DFT results

Task: estimate the r2SCAN meta-GGA result for an O atom (bonded to 3 In and 1 Zn; 2.84 Å from the defect) at an O vacancy holding two H (charge +2; as one H on metal and a hydroxyl; the missing O was bonded to 1 In and 2 Zn; nearest metals Zn at 1.9 Å, In at 2.2 Å, Zn at 2.4 Å, In at 3.1 Å and Zn at 3.6 Å) in amorphous indium gallium zinc oxide with an atomic ratio of In:Ga:Zn = 2:1:3 (remark: such values missed their lab check; a learned potential made the glass).
Answer: ¹⁷O quadrupole coupling constant (C_Q) 2.07 MHz and asymmetry parameter of the nuclear quadrupole interaction 0.33

Task: estimate the LAK on r2SCAN geometries result for an O atom (bonded to 2 In and 2 Zn; 3.49 Å from the defect) at an O vacancy holding one H (charge -1; as H on metal; the missing O was bonded to 1 Ga and 2 Zn; nearest metals Zn at 1.6 Å, Zn at 1.7 Å, Zn at 2.1 Å, Zn at 2.2 Å and Zn at 3.3 Å) in amorphous indium gallium zinc oxide with an atomic ratio of In:Ga:Zn = 1:1:4 (remark: such values missed their lab check; a learned potential made the glass; it may ionize in a larger cell; metals trap two of the electrons, and in HSE06 such forms are almost never as stable as charge +1; includes a lasting rearrangement of the glass).
Answer: ¹⁷O quadrupole coupling constant (C_Q) -1.83 MHz

Task: estimate the LAK on r2SCAN geometries result for an O atom (bonded to 4 In at 2.11 to 2.36 Å) in amorphous In2O3 (defect-free, quenched sample 2) (remark: such values missed their lab check; a learned potential made the glass).
Answer: ¹⁷O quadrupole coupling constant (C_Q) 3.61 MHz

Q: What does r2SCAN meta-GGA give for an O atom (bonded to 3 In and 1 Zn at 2.08 to 2.34 Å) in amorphous In-Ga-Zn oxide (In:Ga:Zn = 10:1:1) (defect-free, quenched sample 3) (remark: such values missed their lab check; a learned potential made the glass)?
A: The ¹⁷O quadrupole coupling constant (C_Q) is 2.85 MHz and the asymmetry parameter of the nuclear quadrupole interaction is 0.61.

Q: What does HSE06 on r2SCAN geometries give for an O atom (bonded to 3 Ga at 1.90 to 2.13 Å) in amorphous Ga2O3 (a-Ga2O3) (pristine, quenched model 4) (remark: such values missed their lab check; a learned potential made the glass)?
A: The ¹⁷O quadrupole coupling constant (C_Q) is 5.37 MHz.

Q: What does r2SCAN meta-GGA give for an O atom (bonded to 2 Ga and 1 Zn at 1.84 to 1.96 Å) in amorphous indium gallium zinc oxide with an atomic ratio of In:Ga:Zn = 1:3:2 (pristine, quenched model 4) (remark: such values missed their lab check; a learned potential made the glass)?
A: The ¹⁷O quadrupole coupling constant (C_Q) is 5.68 MHz and the asymmetry parameter of the nuclear quadrupole interaction is 0.71.

Q: What does HSE06 on r2SCAN geometries give for an O atom (bonded to 2 In and 1 Zn; 2.98 Å from the defect) at an O vacancy holding one H (charge -1; as H on metal; the missing O was bonded to 2 In, 1 Ga and 1 Zn; nearest metals Zn at 2.1 Å, Ga at 2.2 Å, In at 2.6 Å, Ga at 3.2 Å and In at 3.2 Å) in amorphous InGaZnO4 of low density (4.75 g/cm³) (remark: such values missed their lab check; a learned potential made the glass; it may ionize in a larger cell; metals trap two of the electrons, and in HSE06 such forms are almost never as stable as charge +1; includes a lasting rearrangement of the glass)?
A: The ¹⁷O quadrupole coupling constant (C_Q) is 6.09 MHz.

Q: What does HSE06 on r2SCAN geometries give for an O atom (bonded to 2 Ga and 1 Zn; 3.44 Å from the defect) at interstitial H (charge +1; as a hydroxyl; nearest metals Zn at 2.3 Å, Zn at 2.3 Å, In at 2.6 Å, Ga at 2.8 Å and In at 3.0 Å) in amorphous indium gallium zinc oxide with an atomic ratio of In:Ga:Zn = 2:1:1 (remark: such values missed their lab check; a learned potential made the glass)?
A: The ¹⁷O quadrupole coupling constant (C_Q) is 4.20 MHz.

Q: What does HSE06 on r2SCAN geometries give for an O atom (bonded to 1 In and 2 Ga; 1.65 Å from the defect) at an O vacancy holding two H (charge +2; as one H on metal and a hydroxyl; the missing O was bonded to 3 In and 1 Ga; nearest metals Ga at 1.7 Å, In at 2.3 Å, In at 2.6 Å, In at 2.9 Å and In at 3.3 Å) in amorphous indium gallium zinc oxide with an atomic ratio of In:Ga:Zn = 3:1:1 (remark: such values missed their lab check; a learned potential made the glass)?
A: The ¹⁷O quadrupole coupling constant (C_Q) is 3.89 MHz.

Q: What does HSE06 on r2SCAN geometries give for an O atom (bonded to 1 Ga and 3 Zn at 1.90 to 2.09 Å) in amorphous indium gallium zinc oxide with an atomic ratio of In:Ga:Zn = 1:3:6 (pristine, quenched model 3) (remark: such values missed their lab check; a learned potential made the glass)?
A: The ¹⁷O quadrupole coupling constant (C_Q) is 3.24 MHz.

Q: What does HSE06 on r2SCAN geometries give for an O atom (bonded to 2 Ga and 1 Zn; 3.10 Å from the defect) at an O vacancy holding one H (charge -1; as H on metal; the missing O was bonded to 2 Ga and 2 Zn; nearest metals Ga at 1.4 Å, Ga at 1.7 Å, Ga at 2.1 Å, Ga at 3.0 Å and Ga at 3.6 Å) in amorphous gallium zinc oxide with an atomic Ga:Zn ratio of 5:1 (remark: such values missed their lab check; a learned potential made the glass; metals trap two of the electrons, and in HSE06 such forms are almost never as stable as charge +1)?
A: The ¹⁷O quadrupole coupling constant (C_Q) is 6.04 MHz.

Q: What does r2SCAN meta-GGA give for an O atom (bonded to 3 In and 1 Zn; 3.74 Å from the defect) at interstitial H (charge -1; as H on metal; nearest metals Zn at 1.7 Å, In at 2.0 Å, In at 3.0 Å, Zn at 3.1 Å and In at 3.5 Å) in amorphous In-Ga-Zn oxide (In:Ga:Zn = 5:1:3) (remark: such values missed their lab check; a learned potential made the glass; usually not the lowest form at this charge)?
A: The ¹⁷O quadrupole coupling constant (C_Q) is 1.00 MHz and the asymmetry parameter of the nuclear quadrupole interaction is 0.14.

Task: estimate the LAK on r2SCAN geometries result for an O atom (bonded to 1 Ga and 2 Zn; 2.96 Å from the defect) at an O vacancy (charge 0; the missing O was bonded to 2 Ga and 2 Zn; nearest metals Zn at 1.7 Å, Ga at 1.8 Å, Ga at 1.8 Å, Zn at 2.6 Å and Zn at 3.1 Å) in amorphous gallium zinc oxide with an atomic Ga:Zn ratio of 1:1 (remark: such values missed their lab check; a learned potential made the glass).
Answer: ¹⁷O quadrupole coupling constant (C_Q) 5.61 MHz

Task: estimate the r2SCAN meta-GGA result for an O atom (bonded to 4 In; 3.52 Å from the defect) at interstitial H (charge -1; as a hydroxyl; nearest metals In at 2.5 Å, Ga at 2.5 Å, In at 2.6 Å, In at 2.6 Å and In at 2.9 Å) in amorphous indium gallium oxide with an atomic In:Ga ratio of 2:1 (remark: such values missed their lab check; a learned potential made the glass; it may ionize in a larger cell; metals trap two of the electrons, and in HSE06 such forms are almost never as stable as charge +1; includes a lasting rearrangement of the glass).
Answer: ¹⁷O quadrupole coupling constant (C_Q) 2.96 MHz and asymmetry parameter of the nuclear quadrupole interaction 0.22

Q: What does HSE06 on r2SCAN geometries give for an O atom (bonded to 1 In and 2 Ga; 3.82 Å from the defect) at interstitial H (charge +1; as a hydroxyl; nearest metals Ga at 2.4 Å, Ga at 2.4 Å, Ga at 2.7 Å, Ga at 2.8 Å and Ga at 3.0 Å) in amorphous indium gallium oxide with an atomic In:Ga ratio of 1:2 (remark: such values missed their lab check; a learned potential made the glass; includes a lasting rearrangement of the glass; the sign means little, as η is near 1)?
A: The ¹⁷O quadrupole coupling constant (C_Q) is 4.87 MHz.

Task: estimate the r2SCAN meta-GGA result for an O atom (bonded to 2 In and 1 Ga at 1.84 to 2.20 Å) in amorphous In-Ga oxide (In:Ga = 1:1) (defect-free, quenched sample 3) (remark: such values missed their lab check; a learned potential made the glass).
Answer: ¹⁷O quadrupole coupling constant (C_Q) 4.87 MHz and asymmetry parameter of the nuclear quadrupole interaction 0.32

Q: What does r2SCAN meta-GGA give for an O atom (bonded to 2 Ga and 1 Zn; 2.77 Å from the defect) at an O vacancy (charge 0; the missing O was bonded to 1 In and 2 Ga; nearest metals In at 1.1 Å, Ga at 1.5 Å, Ga at 3.2 Å, Ga at 3.3 Å and Ga at 3.4 Å) in amorphous indium gallium zinc oxide with an atomic ratio of In:Ga:Zn = 1:4:1 (remark: such values missed their lab check; a learned potential made the glass; includes a lasting rearrangement of the glass)?
A: The ¹⁷O quadrupole coupling constant (C_Q) is 5.97 MHz and the asymmetry parameter of the nuclear quadrupole interaction is 0.72.

Task: estimate the r2SCAN meta-GGA result for an O atom (bonded to 2 In and 2 Ga; 2.78 Å from the defect) at an O vacancy (charge +2; the missing O was bonded to 1 In and 2 Ga; nearest metals Ga at 2.0 Å, In at 2.4 Å, Ga at 2.5 Å, Ga at 3.4 Å and Ga at 3.7 Å) in amorphous indium gallium oxide with an atomic In:Ga ratio of 1:5 (remark: such values missed their lab check; a learned potential made the glass; the structure isn't a minimum in HSE06; includes a lasting rearrangement of the glass).
Answer: ¹⁷O quadrupole coupling constant (C_Q) -3.17 MHz and asymmetry parameter of the nuclear quadrupole interaction 0.80

Q: What does r2SCAN meta-GGA give for an O atom (bonded to 1 Ga and 2 Zn; to 2 Ga and 2 Zn without the defect; 2.83 Å from the defect) at interstitial H (charge -1; as a hydroxyl; nearest metals Zn at 2.3 Å, Zn at 2.4 Å, Ga at 2.6 Å, Ga at 2.6 Å and Ga at 2.9 Å) in amorphous Ga-Zn oxide (Ga:Zn = 1:2) (remark: such values missed their lab check; a learned potential made the glass; metals trap two of the electrons, and in HSE06 such forms are almost never as stable as charge +1)?
A: The ¹⁷O quadrupole coupling constant (C_Q) is -3.69 MHz and the asymmetry parameter of the nuclear quadrupole interaction is 0.28.

Task: estimate the r2SCAN meta-GGA result for an O atom (bonded to 2 In and 2 Zn; 2.79 Å from the defect) at interstitial H (charge +1; as a hydroxyl; nearest metals Zn at 2.3 Å, In at 2.6 Å, In at 2.8 Å, In at 2.9 Å and Zn at 3.2 Å) in amorphous In-Zn oxide (In:Zn = 1:2) (remark: such values missed their lab check; a learned potential made the glass).
Answer: ¹⁷O quadrupole coupling constant (C_Q) 2.55 MHz and asymmetry parameter of the nuclear quadrupole interaction 0.48

Task: estimate the HSE06 on r2SCAN geometries result for an O atom (bonded to 1 In and 3 Zn; 3.40 Å from the defect) at an O vacancy (charge +2; the missing O was bonded to 2 In and 2 Zn; nearest metals In at 1.8 Å, Zn at 2.2 Å, Zn at 2.5 Å, In at 2.9 Å and Zn at 3.2 Å) in amorphous indium zinc oxide with an atomic In:Zn ratio of 1:5 (remark: such values missed their lab check; a learned potential made the glass).
Answer: ¹⁷O quadrupole coupling constant (C_Q) -0.97 MHz

Q: What does r2SCAN meta-GGA give for an O atom (bonded to 2 In and 2 Zn; 3.10 Å from the defect) at interstitial H (charge -1; as a hydroxyl; nearest metals Zn at 2.1 Å, In at 2.5 Å, In at 2.5 Å, In at 2.6 Å and In at 3.2 Å) in amorphous indium zinc oxide with an atomic In:Zn ratio of 5:1 (remark: such values missed their lab check; a learned potential made the glass; it may ionize in a larger cell; metals trap two of the electrons, and in HSE06 such forms are almost never as stable as charge +1)?
A: The ¹⁷O quadrupole coupling constant (C_Q) is -2.35 MHz and the asymmetry parameter of the nuclear quadrupole interaction is 0.87.

Q: What does LAK on r2SCAN geometries give for an O atom (bonded to 3 In and 1 Ga at 1.89 to 2.28 Å) in amorphous In-Ga-Zn oxide (In:Ga:Zn = 2:1:2) (defect-free, quenched sample 3) (remark: such values missed their lab check; a learned potential made the glass)?
A: The ¹⁷O quadrupole coupling constant (C_Q) is 2.01 MHz.

Q: What does r2SCAN with semicore states give for an O atom (bonded to 1 In, 1 Ga and 2 Zn at 1.86 to 2.24 Å) in amorphous In-Ga-Zn oxide (In:Ga:Zn = 1:1:2) (defect-free, quenched sample 6) (remark: such values missed their lab check; a learned potential made the glass; the sign means little, as η is near 1)?
A: The ¹⁷O quadrupole coupling constant (C_Q) is 2.44 MHz.